DFT results

MoO$_{2}$Cl$_{2}$* dissociation to MoO$_{2}$Cl* + Cl* on Si/Mo(321) with 5.4 Si atoms/nm², A = 1.11 nm² by rev-vdW-DF2 (remark: the barrier may be too high, as the path starts above the reactants' lowest state) → Mo-Cl distance in the transition state (breaking bond) 2.95 Å, magnitude of the transition state's imaginary frequency (rigid slab) 72 cm-1, net Bader charge on the adsorbate in the transition state -1.86 e, zero-point correction to the forward barrier -0.03 eV
the reaction MoOCl* → MoO* + Cl* on Si-terminated Mo3Si(110) precovered with 11.8 O per nm², 1.35 nm² cell by rev-vdW-DF2 (remark: the layer has a lower arrangement that the search missed; the barrier may be too high, as the path starts above the reactants' lowest state; the surface itself rearranges; the layer rearranges into a higher form than its reference, and a lower one may exist) → Mo-Cl distance in the transition state (breaking bond) 3.22 Å, magnitude of the transition state's imaginary frequency (rigid slab) 84 cm-1, net Bader charge on the adsorbate in the transition state -1.31 e, zero-point correction to the forward barrier -0.01 eV